{"compound": "4H-SiC(11-20) with 3.7 I per nm² adsorbed onto the initially bare surface", "system": "1.07 nm² cell", "method": "r2SCAN+rVV10", "remark": "from a provisional projection", "⟨ICOHP⟩ of intact Si–C back bonds, before modification, surface Si sites taking up 1 added I [eV]": -8.46, "back-bond strength as mean ICOHP after modification, intact Si–C bonds of surface Si bonded to 1 added I [eV]": -7.24}